crystal & symmetry & case & method & remark & result \\
\hline
NbPd$_{4}$ & I4/m & -1% biaxial strain in the (001) plane & PET-OMat-S (machine-learned potential) & - & volume 16 Å³/atom \\
ZrFeIrIn & F$\bar{4}$3m & - & GGA-PBEsol & without LO-TO splitting & highest zone-center phonon frequency 210 cm-1 \\
FeC2N2Se2 & C2/m & - & r²SCAN+rVV10 & not the ground state & highest zone-centre vibration of the computed cell 2150 cm⁻¹; largest spin moment on one atom 3.366 μB \\
ordered Mg$_{0.5}$Cd$_{0.25}$Hg$_{0.25}$Se & I$\bar{4}$2m & - & r²SCAN & - & mean electronic relative permittivity 5.866; long-wavelength refractive index (mean over directions) 2.422 \\
Li$_{2}$LaAlO$_{4}$ & I$\bar{4}$2m & - & MACE-MPA-0 (machine-learned potential) & - & elastic constant C44 52.51 GPa; Poisson's ratio (Hill average) 0.302; longitudinal speed of sound in a polycrystal 6.411 km/s; transverse speed of sound in a polycrystal 3.415 km/s; elastic Debye temperature 502.4 K \\
TiZnSb & P4/nmm & - & DFT-LDA & - & computed band gap 0.0 eV \\
ordered In$_{0.5}$Ga$_{0.5}$Sb & Pmc2$_{1}$ & - & MS1 & doubtful: it includes the strain energy of another functional's geometry & formation energy -0.1 eV/atom \\
CsLaO$_{2}$ & R3m & - & revTPSS & - & volume 21 Å³/atom \\